First-principles data

When wurtzite AlN with Ca on 25% of the cation sites and Zr on 25% of the cation sites (stress-free, one quasi-random Al24Ca12Zr12N48 cell) is calculated with r²SCAN (remark: the same calculation in r2SCAN+rVV10 missed its lab check), the electromechanical coupling factor kt² is 25.9 %.
We ran r2SCAN+rVV10 on wurtzite-type AlN with scandium substituted on 8.33% of the cation sites ((0001) film, equibiaxial strain +2%, one SQS realization, cell contents Al<sub>44</sub>Sc<sub>4</sub>N<sub>48</sub>) (remark: this method missed its lab check) and found that its electromechanical coupling factor kt² is 16.1 %.
When Ca and Hf co-doped wurtzite AlN (25% and 25% of cation sites, respectively) (zero pressure, one Al<sub>24</sub>Ca<sub>12</sub>Hf<sub>12</sub>N<sub>48</sub> SQS) is calculated with HSE06 (remark: the same calculation in r2SCAN+rVV10 missed its lab check), the electromechanical coupling factor kt² is 26.3 %.
When wurtzite-type Ga<sub>0.75</sub>Sc<sub>0.25</sub>N with lanthanum substituted on 8.33% of the cation sites (zero pressure, one Ga<sub>32</sub>Sc<sub>12</sub>La<sub>4</sub>N<sub>48</sub> SQS) is calculated with r2SCAN+rVV10 (remark: not checked against measurements), the electromechanical coupling factor kt² is 10.4 %.
We ran r2SCAN+rVV10 on wurtzite GaN with Be on 4.17% of the cation sites and Ti on 4.17% of the cation sites (stress-free, one quasi-random Ga44Be2Ti2N48 cell) (remark: not checked against measurements) and found that its electromechanical coupling factor kt² is 1.5 %.
We ran r²SCAN on wurtzite-type Al<sub>0.83</sub>Sc<sub>0.17</sub>N with gallium substituted on 8.33% of the cation sites (zero pressure, one Al<sub>36</sub>Sc<sub>8</sub>Ga<sub>4</sub>N<sub>48</sub> SQS) (remark: the same calculation in r2SCAN+rVV10 missed its lab check) and found that its electromechanical coupling factor kt² is 10.2 %.
We ran LDA on Ca and Zr co-doped wurtzite GaN (8.33% and 8.33% of cation sites, respectively) ((0001) film, equibiaxial strain 0%, one SQS realization, cell contents Ga<sub>40</sub>Ca<sub>4</sub>Zr<sub>4</sub>N<sub>48</sub>) (remark: not checked against measurements) and found that its electromechanical coupling factor kt² is 4.1 %.
When Na and Sc co-doped wurtzite ZnO (4.17% and 4.17% of cation sites, respectively) (zero pressure, one Zn<sub>44</sub>Na<sub>2</sub>Sc<sub>2</sub>O<sub>48</sub> SQS) is calculated with PBEsol (remark: not checked against measurements), the electromechanical coupling factor kt² is 8.7 %.
We ran r2SCAN+rVV10 on Zn and Zr co-doped wurtzite AlN (8.33% and 8.33% of cation sites, respectively) ((0001) film, equibiaxial strain 0%, one SQS realization, cell contents Al<sub>40</sub>Zn<sub>4</sub>Zr<sub>4</sub>N<sub>48</sub>) (remark: this method missed its lab check) and found that its electromechanical coupling factor kt² is 8.5 %.
We ran r²SCAN on wurtzite AlN with Zn on 16.7% of the cation sites and Ti on 16.7% of the cation sites ((0001) film at -2% biaxial strain, one quasi-random Al32Zn8Ti8N48 cell) (remark: the same calculation in r2SCAN+rVV10 missed its lab check) and found that its electromechanical coupling factor kt² is 2.9 %.
When wz-ZnO:Mg (25 at.% of cations) with Mg in unbroken [0001] columns (Zn<sub>36</sub>Mg<sub>12</sub>O<sub>48</sub> supercell, zero stress) is calculated with PBEsol (remark: not checked against measurements), the electromechanical coupling factor kt² is 9.6 %.
We ran r2SCAN+rVV10 on wurtzite-type ZnO with calcium substituted on 4.17% of the cation sites (zero pressure, one Zn<sub>46</sub>Ca<sub>2</sub>O<sub>48</sub> SQS) (remark: not checked against measurements) and found that its electromechanical coupling factor kt² is 10.1 %.
We ran r²SCAN on wurtzite-type AlN with boron substituted on 4.17% of the cation sites ((0001) film, equibiaxial strain +2%, one SQS realization, cell contents Al<sub>46</sub>B<sub>2</sub>N<sub>48</sub>) (remark: the same calculation in r2SCAN+rVV10 missed its lab check) and found that its electromechanical coupling factor kt² is 10.6 %.
We ran HSE06 on Al<sub>0.75</sub>Sc<sub>0.25</sub>N (wurtzite), Ge content 12.5% of cation sites, compensating cation vacancies 4.17% of cation sites (zero pressure, one Al<sub>28</sub>Sc<sub>12</sub>Ge<sub>6</sub>N<sub>48</sub> SQS) (remark: the same calculation in r2SCAN+rVV10 missed its lab check) and found that its electromechanical coupling factor kt² is 13.9 %.
We ran PBEsol on AlN (wurtzite), Hf content 6.25% of cation sites, compensating cation vacancies 2.08% of cation sites ((0001) film, equibiaxial strain 0%, one SQS realization, cell contents Al<sub>44</sub>Hf<sub>3</sub>N<sub>48</sub>) (remark: the same calculation in r2SCAN+rVV10 missed its lab check) and found that its electromechanical coupling factor kt² is 10.3 %.
We ran r²SCAN on Zn<sub>0.67</sub>Mg<sub>0.33</sub>O (wurtzite), Y content 12.5% of cation sites, compensating cation vacancies 6.25% of cation sites (zero pressure, one Zn<sub>23</sub>Mg<sub>16</sub>Y<sub>6</sub>O<sub>48</sub> SQS) (remark: not checked against measurements) and found that its electromechanical coupling factor kt² is 14.5 %.
We ran PBEsol on AlN in the wurtzite structure (σ<sub>ij</sub> = 0 for all components) (remark: the same calculation in r2SCAN+rVV10 missed its lab check) and found that its electromechanical coupling factor kt² is 7.6 %.
When wurtzite AlN with Mg on 16.7% of the cation sites and Zr on 16.7% of the cation sites ((0001) film at -1% biaxial strain, one quasi-random Al32Mg8Zr8N48 cell) is calculated with r²SCAN (remark: the same calculation in r2SCAN+rVV10 missed its lab check), the electromechanical coupling factor kt² is 12.4 %.
When Mg and Si co-doped wurtzite Al<sub>0.75</sub>Sc<sub>0.25</sub>N (8.33% and 8.33% of cation sites, respectively) (zero pressure, one Al<sub>28</sub>Sc<sub>12</sub>Si<sub>4</sub>Mg<sub>4</sub>N<sub>48</sub> SQS) is calculated with PBEsol (remark: the same calculation in r2SCAN+rVV10 missed its lab check), the electromechanical coupling factor kt² is 18.3 %.
We ran PBEsol on wurtzite Al<sub>0.67</sub>Sc<sub>0.33</sub>N doped with Zn on 18.8% of cation sites and charge-compensated by vacancies on 6.25% of the N sites (zero pressure, one Al<sub>23</sub>Sc<sub>16</sub>Zn<sub>9</sub>N<sub>45</sub> SQS) (remark: the same calculation in r2SCAN+rVV10 missed its lab check) and found that its electromechanical coupling factor kt² is 23.3 %.
We ran r²SCAN on wurtzite-type AlN with yttrium substituted on 33.3% of the cation sites ((0001) film, equibiaxial strain +3%, one SQS realization, cell contents Al<sub>32</sub>Y<sub>16</sub>N<sub>48</sub>) (remark: the same calculation in r2SCAN+rVV10 missed its lab check) and found that its electromechanical coupling factor kt² is 18.6 %.
When wurtzite-type GaN with boron substituted on 16.7% of the cation sites ((0001) film, equibiaxial strain -1%, one SQS realization, cell contents Ga<sub>40</sub>B<sub>8</sub>N<sub>48</sub>) is calculated with LDA (remark: not checked against measurements; functionals disagree widely), the electromechanical coupling factor kt² is 0.3 %.
We ran r²SCAN on wurtzite-type AlN with lutetium substituted on 33.3% of the cation sites ((0001) film, equibiaxial strain 0%, one SQS realization, cell contents Al<sub>32</sub>Lu<sub>16</sub>N<sub>48</sub>) (remark: the same calculation in r2SCAN+rVV10 missed its lab check) and found that its electromechanical coupling factor kt² is 15.1 %.
We ran PBEsol on wurtzite AlN with Be on 4.17% of the cation sites and Ge on 4.17% of the cation sites (stress-free, one quasi-random Al44Be2Ge2N48 cell) (remark: the same calculation in r2SCAN+rVV10 missed its lab check) and found that its electromechanical coupling factor kt² is 6.9 %.
We ran PBEsol on Mg and Ge co-doped wurtzite GaN (12.5% and 12.5% of cation sites, respectively) (zero pressure, one Ga<sub>36</sub>Mg<sub>6</sub>Ge<sub>6</sub>N<sub>48</sub> SQS) (remark: not checked against measurements) and found that its electromechanical coupling factor kt² is 2.0 %.
We ran r2SCAN+rVV10 on wurtzite-type AlN with erbium substituted on 8.33% of the cation sites (zero pressure, one Al<sub>44</sub>Er<sub>4</sub>N<sub>48</sub> SQS) (remark: this method missed its lab check) and found that its electromechanical coupling factor kt² is 8.8 %.
When wurtzite-type GaN with scandium substituted on 16.7% of the cation sites ((0001) film, equibiaxial strain +1%, one SQS realization, cell contents Ga<sub>40</sub>Sc<sub>8</sub>N<sub>48</sub>) is calculated with r2SCAN+rVV10 (remark: not checked against measurements), the electromechanical coupling factor kt² is 6.3 %.
We ran r²SCAN on wurtzite GaN with B on 8.33% of the cation sites ((0001) film at 0% biaxial strain, one quasi-random Ga44B4N48 cell) (remark: not checked against measurements) and found that its electromechanical coupling factor kt² is 0.7 %.
We ran HSE06 on wz-GaN:Sc (41.7 at.% of cations) with Sc in unbroken [0001] columns (Ga<sub>28</sub>Sc<sub>20</sub>N<sub>48</sub> supercell, zero stress) (remark: not checked against measurements) and found that its electromechanical coupling factor kt² is 12.0 %.
We ran PBEsol on wurtzite Al<sub>0.67</sub>Sc<sub>0.33</sub>N with Ti on 2.08% of the cation sites and C on 2.08% of the anion sites (zero pressure, one Al<sub>31</sub>Sc<sub>16</sub>TiCN<sub>47</sub> SQS) (remark: the same calculation in r2SCAN+rVV10 missed its lab check) and found that its electromechanical coupling factor kt² is 25.7 %.
When wurtzite GaN with Sc on 8.33% of the cation sites (stress-free, one quasi-random Ga44Sc4N48 cell) is calculated with LDA (remark: not checked against measurements), the electromechanical coupling factor kt² is 2.8 %.
When wurtzite-type AlN with gadolinium substituted on 33.3% of the cation sites ((0001) film, equibiaxial strain +1%, one SQS realization, cell contents Al<sub>32</sub>Gd<sub>16</sub>N<sub>48</sub>) is calculated with LDA (remark: the same calculation in r2SCAN+rVV10 missed its lab check), the electromechanical coupling factor kt² is 14.5 %.